Calculated properties

When the magnesium–tantalum complex (Mg_Hf–Ta_Hf) in monoclinic hafnium dioxide (space group #14) (charge 0, spin 1/2, about C1 symmetry, nucleus: Ta with 7 O at 1.88 to 2.27 Å, part of the defect, 3.72 Å from the atom with the most spin) is calculated with r²SCAN on HSE06 geometries (remark: transition-metal guests' couplings missed their lab check; this charge is never the stable one; the isotropic part lacks core polarization; in a test radical the isotropic part was over 25% off the all-electron value), the axial ¹⁸¹Ta hyperfine coupling b (A∥ = a + 2b) is -0.13 MHz.